First-principles data

| Crystal | Space group | Method | Remark | Result |
|---|---|---|---|---|
| SrLaIr2Ge4 | Amm2, orthorhombic | r²SCAN | metallic, and in good metals electrons carry most of the heat | K/G 2.66; compressional wave velocity 4.17 km/s; sound velocity v_T (shear mode) 2.09 km/s; Debye-averaged speed of sound 2.34 km/s; Debye temperature (Θ_D) 252 K; minimum lattice thermal conductivity 0.61 W/mK |
| SrNi2Cu4 | I4/mmm, tetragonal | r²SCAN | - | η of the EFG at Cu 0.95; magnitude of e²qQ/h at the Cu site 25.6 MHz; Cu NQR frequency ν_NQR (highest line) 14.6 MHz |
| CmPdBi | F-43m, cubic | r2SCAN+rVV10 | - | Cm–Pd nearest-neighbor distance 2.92 Å; shortest Pd–Bi distance 2.92 Å |
| Sc2NiPt2Cu | Ibam, orthorhombic | r²SCAN | - | interband imaginary permittivity ε″ at 0.5 eV 49; interband imaginary permittivity ε″ at 0.75 eV 64; interband imaginary permittivity ε″ at 1 eV 39; interband imaginary permittivity ε″ at 1.25 eV 30; interband imaginary permittivity ε″ at 1.5 eV 28; interband imaginary permittivity ε″ at 2 eV 27 |
| CdAu2Br4 | I-42m, tetragonal | r2SCAN+rVV10 | - | electron effective mass 0.22 mₑ |
| Na2Rh2GeS6 | C2/m, monoclinic | r²SCAN | - | electron effective mass 0.97 mₑ |
| EuCo2Ga3 | Cmcm, orthorhombic | r²SCAN | - | elastic tensor component C44 68.1 GPa; elastic tensor component C55 56.1 GPa; elastic tensor component C66 36.0 GPa |
| La2Cu3Zn6 | P-62m, hexagonal | r²SCAN | - | reflectivity at 450 nm 57 %; reflectivity at 550 nm 63 %; reflectivity at 633 nm 69 %; reflectivity at 650 nm 70 % |
| Sr2LaNbO6 | C2/m, monoclinic | r²SCAN | - | electron density-of-states effective mass 2.3 mₑ; effective density of states in the conduction band at 300 K 8.5e+19 cm⁻³; spacing of the two lowest CBs 0.25 eV; m_h 3.5 mₑ; valence band DOS mass 4.0 mₑ; N_V (300 K) 2e+20 cm⁻³ |
| La2ZnMnO6 | C2/m, monoclinic | HSE | - | calculated E_g (direct) 3.59 eV |
| Ta2WMn | Fm-3m, cubic | r²SCAN | - | reflectivity at 450 nm 58 %; reflectivity at 550 nm 54 %; reflectivity at 633 nm 51 %; reflectivity at 650 nm 52 % |
| Mg3Pd4Ga2 | P-3m1, trigonal | r²SCAN | - | Fermi-level DOS projected onto Pd 4d orbitals (per eV per Pd atom) 0.25; Fermi-level DOS projected onto Ga 4s orbitals (per eV per Ga atom) 0.086; Fermi-level DOS projected onto Ga 4p orbitals (per eV per Ga atom) 0.60 |